Simulation summary

Zr12RhIn3 intermetallic [P4/mmm] by r2SCAN => interband contribution to ε_2 at 0.5 eV 103, interband contribution to ε_2 at 0.75 eV 69, interband contribution to ε_2 at 1 eV 52, interband contribution to ε_2 at 1.25 eV 37, interband contribution to ε_2 at 1.5 eV 31, interband contribution to ε_2 at 2 eV 23
ZrGe3 [Cmcm] by r2SCAN => interband contribution to ε_2 at 3 eV 21, interband contribution to ε_2 at 5 eV 13